crystal; symmetry; method; result
Ga2SeSTe; Cc, #9; DFT-LDA; volume 25.8 Å³/atom
Y2IrPdC; P4/mmm; DFT-LDA; formation energy -0.66 eV/atom